DFT results

GGA-PBE predicts that MgCd2Zn3O6 [R3] has a conduction-band effective mass of 0.14 mₑ.